First-principles data

cubic TiS₂ by r²SCAN → cell parameter a 9.815 angstrom
MoTi₇CN₃ in Cm, monoclinic by r²SCAN → cell parameter a 9.718 angstrom, b 4.194 angstrom, unit-cell edge length c 8.258 angstrom
W₂VB₂ in P4/mbm, tetragonal by r²SCAN → cell parameter a 5.874 angstrom, unit-cell edge length c 3.134 angstrom
Al₅GaFe₄ in P4/mmm, tetragonal, point defect Zn_{Ga}, 1 in 4 by GGA-PBEsol → cell parameter a 2.904 angstrom, unit-cell edge length c 14.48 angstrom, mean distance between the dopant and its 14 nearest neighbours 2.813 angstrom, change in cell volume per atom -0.253 %
In₃Pd₂ in P3̄m1, trigonal, point defect Tl_{In} (11-fold site), 1 in 27 by r²SCAN (remark: doubtful: the k-mesh, or the interpolation on it, may be too coarse) → cell parameter a 4.570 angstrom, unit-cell edge length c 5.539 angstrom
Al₁₆Co₇Ti₆ in Fm3̄m, cubic, point defect W_{Ti}, 1 in 6 by GGA-PBEsol → cell parameter a 11.63 angstrom, mean distance between the dopant and its 16 nearest neighbours 2.910 angstrom, change in cell volume per atom -0.806 %
Ge3Si2 in I41/amd by r²SCAN → cell parameter a 3.943 angstrom, unit-cell edge length c 27.81 angstrom
In3PAsSb in Pm by r²SCAN → cell parameter a 7.599 angstrom, b 4.372 angstrom, unit-cell edge length c 10.71 angstrom
TiAg₄Te₄ in I4̄2m, tetragonal, point defect Bi_{Ti}, 1 in 4 by r²SCAN → cell parameter a 6.429 angstrom, unit-cell edge length c 13.05 angstrom, mean distance between the dopant and its 4 nearest neighbours 3.016 angstrom, change in cell volume per atom 1.978 %
Hf₃Ge₂ in P4/mbm, tetragonal, point defect Mn_{Ge}, 1 in 12 by r²SCAN → cell parameter a 7.141 angstrom, unit-cell edge length c 3.684 angstrom, mean distance between the dopant and its 9 nearest neighbours 2.777 angstrom, change in cell volume per atom 0.185 %
Hf4NiSi in P4/mcc, Cu substituting for Ni, 1 in 4 by r²SCAN → cell parameter a 6.499 angstrom, unit-cell edge length c 5.195 angstrom, mean distance between the dopant and its 10 nearest neighbours 2.722 angstrom, change in cell volume per atom 0.341 %
BaB₆ in Pm3̄m, cubic, point defect La_{Ba}, 1 in 8 by r²SCAN → cell parameter a 4.250 angstrom, mean distance between the dopant and its 24 nearest neighbours 3.112 angstrom, change in cell volume per atom -1.235 %